DFT results

Calculations on the (110) facet of FePt2Ni (space group Pmmm) (8.6 Å thick) with DFT-PBEsol yield a WF of 5.32 eV.

With DFT-PBEsol, we obtain for a 2D slab of nickel oxide a WF of 5.04 eV.

With DFT (r2SCAN), we obtain for a (110) surface slab of MnCoAl2 (~8 Å thick) (remark: doubtful) a WF of 4.70 eV.

With PW91, we obtain for a 2D slab of HfZrTaSe6 a WF of 5.08 eV.

Calculations on a (001) film of MoPt2 (about 12 Å thick, with Ag for the outermost Pt) with optB88-vdW yield a WF of 4.90 eV.

Calculations on the (110) facet of L21 MgNi2Sn (8.7 Å thick) with DFT-PBE yield a WF of 4.10 eV.

With DFT-PBE, we obtain for the (100) facet of Pd2Ni3 (space group C2/m) (11.2 Å thick) a WF of 4.85 eV.

With DFT (LDA), we obtain for the (100) facet of MnP-type platinum silicide (11.3 Å thick) a WF of 5.24 eV. In the lab, PtSi (Pnma) shows a work function of 4.97 eV.

With DFT-PBEsol, we obtain for the (100) facet of Fe2Ni3 (space group C2/m) (3.6 Å thick) a WF of 4.72 eV.

Calculations on a (0001) surface slab of titanium (ca. 12 Å thick, outermost titanium exchanged for tantalum) with DFT-PBE yield a WF of 3.42 eV.

With DFT-PBE, we obtain for the (100) facet of PbSn4Se5 (space group I4/mmm) (6.5 Å thick) a WF of 4.29 eV.

Calculations on a sheet of 3R-MoSSe (space group R3m) (4 layers) with DFT (LDA) (remark: doubtful) yield a WF of 3.68 eV.

With DFT-PBE, we obtain for the (010) facet of WIrO4 (space group Cmmm) (9.9 Å thick) a WF of 4.36 eV.

Calculations on the (001) facet of Zr2TaC2N (space group I4/mmm) (20.5 Å thick) with DFT (LDA) yield a WF of 2.93 eV.

With DFT-PBEsol, we obtain for the (110) surface of Sr2InPO6 (space group Fm-3m) (8.2 Å film) a WF of 5.33 eV.

With DFT-PBE, we obtain for the (11-20) facet of AgCoNiAl3 (space group P3m1) (6.3 Å thick) a WF of 4.68 eV.

With DFT-PBE, we obtain for the (110) facet of Ti2SnN3Br (space group P4/mmm) (8.6 Å thick) a WF of 4.16 eV.

Calculations on the (010) facet of AuAg (space group Pmmn) (6.1 Å thick) with revPBE yield a WF of 4.47 eV.

Calculations on the (010) facet of Ag2CuSn (space group P21/m) (4.6 Å thick) with DFT-PBEsol yield a WF of 4.48 eV.

Calculations on the (100) surface of MnAs (space group Pnma) (10.8 Å film) with DFT-PBE yield a WF of 4.78 eV.

With DFT (r2SCAN), we obtain for the (100) facet of TiNiSi2 (space group Pmn21) (3.8 Å thick) a WF of 4.56 eV.

Calculations on the (100) surface of KNi2Se2 (space group I4/mmm) (7.7 Å film) with DFT-PBEsol yield a WF of 3.83 eV.

Calculations on the (001) surface of CrB-type BaPb (space group Cmcm) (12.0 Å film) with AM05 yield a WF of 2.41 eV.

With DFT (LDA), we obtain for the (100) facet of ordered Mg0.6Zn0.4O (space group C2/m) (12.9 Å thick) a WF of 5.09 eV.